Compound, Space group, System, Theory, Result, experiment
Fe3Al4(001) surface, I4/mmm, -, DFT-r2SCAN, r²SCAN ΔE_ads(F) -2.175 eV, -
NaTiSi2O6, C2/c, -, DFT-r2SCAN, formation enthalpy -2.96 eV atom⁻¹, -
YWN2, Pnma, -, r2SCAN+rVV10, formation enthalpy -1.33 eV atom⁻¹, -
UOs2Si2, I4/mmm, -, DFT-r2SCAN, formation enthalpy -0.68 eV atom⁻¹, -
α-NbO2, I41/a, -, r2SCANh, calculated band-gap energy 1.38 eV, band gap 0.88 eV
Pd13S2, P-1, -, DFT-r2SCAN, bulk modulus K 148 GPa, -
BiIn24Al7N32, P1, -, r2SCANh, magnetic moment 0.00 Bohr magnetons per atom, -
Mn3PdO8, R-3m, -, r2SCAN+U+rVV10, formation enthalpy -1.44 eV atom⁻¹, -
CuSn2As3(010) surface, Cc, -, RPBE, ΔE_ads(OH) at the RPBE level -0.07 eV; ΔE_ads(OOH) at the RPBE level 3.35 eV; E_ads(OH) − E_ads(OOH) (RPBE) -3.422 eV, -
Cs8Hg7CrH8F48, Cm, -, DFT-r2SCAN, modulus of rigidity (G) 7 GPa; Young's modulus E 19 GPa, -
Sr16Al24O48TeSe3, F-43m, -, DFT-HSE06, calculated band-gap energy 3.88 eV, -
Ag2SiTe2Se, Cmc21, -, DFT-r2SCAN, formation enthalpy -0.15 eV atom⁻¹, -
Cs3Ca2Br7(101) surface, I4/mmm, -, DFT-r2SCAN, specific surface energy 0.19 J/m2, -
Nd3Fe3Sc2O12, Ia-3d, -, r2SCAN+U, crystal density 5.59 g/cc; decomposition energy ΔE_d (compound minus competing phases) 7 meV/atom, -
SiSe (silicon monoselenide), Pnma, (101) surface, r2SCAN+D4, ionisation energy 4.32 eV, -
Ag2HgGeTe2Se2, C2, -, HSE06+D3, magnetic moment 0.00 Bohr magnetons per atom, -
Er2TeS2, Immm, -, r2SCAN+rVV10, cell volume per atom 28.8 Å^3/atom, -
InNbTeO5(TeO3), Pca21, (010) surface, r2SCAN+rVV10, specific surface energy 1.06 J/m2, -
Ga4SnO8, C2/m, -, DFT-r2SCAN, cell volume per atom 11.6 Å^3/atom, -
Ag4In, Pnma, -, DFT-r2SCAN, cell volume per atom 18.2 Å^3/atom, -
Ca2MgSi2O7, P-421m, -, DFT-HSE06, magnetic moment 0.00 Bohr magnetons per atom, -
SiSeS, P21/c, Li at an interstitial site (Li_i), "r2SCAN+rVV10, against HSE06's band edges", donor transition level below the conduction band minimum 0.91 eV; energy separation between the deepest defect level and the nearest band edge 0.91 eV, -
PaRu2Al, Fm-3m, -, DFT-r2SCAN, crystal density 11.12 g/cc; cohesive energy per atom 6.23 eV atom⁻¹; N(E_F) 0.492 per eV per atom, -
Mg2CdZn2Te5, C2, -, r2SCAN+rVV10, crystal density 4.92 g/cc; decomposition energy ΔE_d (compound minus competing phases) 12 meV/atom; cohesive energy per atom 2.80 eV atom⁻¹, -
Na3Sr2SbO6(10-1) surface, C2/m, -, DFT-r2SCAN, specific surface energy 0.68 J/m2, -
Sr2CaMoO6, P21/c, (10-1) surface, the study of adsorption in HSE06+D4 (starting from r2SCAN's structures), E_ads of CO (HSE06+D4) -1.51 eV, -
CaBe2N2, I4/mcm, -, a search for surface states (r2SCAN), surface band gap (semilocal DFT) 1.11 eV, -
Pd4Ge, P-1, H at an interstitial site (H_i), DFT-r2SCAN, H–host binding energy for a single guest atom -0.02 eV; relaxation volume Ω_rel of an interstitial hydrogen atom 4.2 Å^3; H-induced change in net cell magnetic moment (one atom added) 0.00 μB, -
LiZnSb, F-43m, -, DFT-HSE06, calculated direct gap E_g^dir 1.57 eV; calculated SOC-corrected band gap 1.16 eV, -
ScTaO4 (scandium tantalate), Cmc21, -, DFT-r2SCAN, formation enthalpy -3.33 eV atom⁻¹, -
Y2MnSbO7, C2/m, -, DFT-r2SCAN, cell volume per atom 12.2 Å^3/atom, -
LiMg6ScO8, P4/mmm, -, DD-r2SCANH, calculated band-gap energy 7.70 eV, -